Simulation summary

| compound | space group | functional | result |
|---|---|---|---|
| KHg2O2I | P6222 | r2SCAN+rVV10 shifted to the HSE06 gap | static refractive index n(0) 2.10; optical dielectric constant 4.40; refractive index n (λ = 589 nm) 2.19; Δn(λ → ∞) 0.210; birefringence (λ = 589 nm) 0.245; V-number 16 |
| La4RuAg3 | P4/mmm | r2SCAN meta-GGA | DOS at EF 0.84 per eV per atom |